Calculations on V_O with added H near the a-La₂O₃/a-SiO₂ interface (1.8 Å into the amorphous La2O3 from interface 1) with HSE06 hybrid DFT (remark: one site in one model; the passivant doesn't stay bonded at the defect; includes a wider rearrangement of the stack; an unsure charge correction; this method missed its lab check) yield a transition level above valence band of amorphous La2O3 (+3/+1) of 3.19 eV.